Within MACE-MPA-0 (machine-learned potential), Y2Sc2InN5 [No. 5] is found to have an energy of formation of -1.39 eV per atom.
Sc4Te4Se [No. 12] was studied in HSE06 (remark: doubtful: it includes the strain energy of another functional's geometry), where its energy of formation equals -1.50 eV per atom.
Y6AuAg5 [No. 10] was studied in PBEsol (remark: doubtful: it relaxed to a cell whose proportions differ from the given one's by over 8%), where its energy of formation equals -0.44 eV per atom.
TaTi2Ni3Al18 [C2] was studied in r2SCAN+rVV10 (remark: doubtful: it includes the strain energy of another functional's geometry), where its energy of formation equals -0.29 eV per atom.
CrSb3S8 [No. 166] was studied in r2SCAN+rVV10, where its energy of formation equals -0.44 eV per atom.
Within LDA, Ba2CaSeO6 [No. 225] (remark: doubtful: it includes the strain energy of another functional's geometry) is found to have an energy of formation of -2.61 eV per atom.
NbCrN [No. 129] was studied in PBEsol, where its energy of formation equals -0.90 eV per atom.
Within rVV10, Ca3RhSn3 [No. 12] (remark: doubtful: it includes the strain energy of another functional's geometry) is found to have an energy of formation of -0.65 eV per atom.
Within HSE06, a sheet of ilmenite-type SnTiO3 [R-3] (1 layer) (remark: doubtful: it includes the strain energy of another functional's geometry) is found to have an energy of formation of -2.47 eV per atom.
Ti2CrCN2 [No. 107] was studied in PBEsol (remark: not the ground state), where its energy of formation equals -1.16 eV per atom.
Within MS0, WGe2 [No. 180] is found to have an energy of formation of 0.09 eV per atom.
Fe3Co3Pt2Ni2 [P4mm] was studied in SevenNet-l3i5 (machine-learned potential), where its energy of formation equals -0.08 eV per atom.
Within HSE06, Pt8In [No. 139] is found to have an energy of formation of -0.24 eV per atom.
Within PET-MAD-S 1.6 (machine-learned potential), PtSi2 [Pnnm] is found to have an energy of formation of -0.45 eV per atom.
LaYBi [No. 139] was studied in r2SCAN, where its energy of formation equals -0.82 eV per atom.
Within r2SCAN+D3(BJ), MgAl2Se4 [No. 166] is found to have an energy of formation of -1.13 eV per atom.
Within r2SCAN, Nb5AlSn2 [No. 140] is found to have an energy of formation of -0.29 eV per atom.
Within MACE-MPA-0 (machine-learned potential), CaAg2GaS4 [No. 121] is found to have an energy of formation of -0.75 eV per atom.
Within r2SCAN, BaLa3 [No. 166] is found to have an energy of formation of 0.10 eV per atom.
Mg2LaInSi [No. 107] was studied in mBEEF (remark: doubtful: it includes the strain energy of another functional's geometry), where its energy of formation equals -0.42 eV per atom.
Within r2SCAN, BaIr4Ge6 [No. 121] is found to have an energy of formation of -0.41 eV per atom.
Within r2SCAN+D3(BJ), an isolated sheet of BiInSb2Se6 [No. 8] (1-layer slab) is found to have an energy of formation of -0.35 eV per atom.
Within PBEsol, In3AlP2As2 [No. 35] is found to have an energy of formation of -0.26 eV per atom.
Within r2SCAN+D3(BJ)-ATM, CaAg2SnS4 [No. 121] (remark: doubtful: it includes the strain energy of another functional's geometry) is found to have an energy of formation of -0.86 eV per atom.
Ag2Ga2SSe3 [C2] was studied in PBEsol, where its energy of formation equals -0.44 eV per atom.
Within r2SCAN, Mn2Hf2ZrS8 [C2] is found to have an energy of formation of -1.57 eV per atom.
Within LDA, CdAs2 [P41212] (remark: doubtful: it includes the strain energy of another functional's geometry) is found to have an energy of formation of 0.00 eV per atom. In experiments on CdAs2 (I4122), the formation enthalpy is -4.2 kcal/mol (298 K).
BiAsTe3 [No. 11] was studied in HSE06 (remark: doubtful: it includes the strain energy of another functional's geometry), where its energy of formation equals -0.07 eV per atom.
BeTlCl3 [C2/m] was studied in PBEsol, where its energy of formation equals -1.31 eV per atom.
Within BEEF-vdW, Mg5Rh6Te [No. 65] (remark: doubtful: it includes the strain energy of another functional's geometry) is found to have an energy of formation of -0.54 eV per atom.
Ga3Al3P2As4 [No. 6] was studied in PBEsol, where its energy of formation equals -0.40 eV per atom.
Ba6ScPbO2 [No. 225] was studied in r2SCAN, where its energy of formation equals -1.18 eV per atom.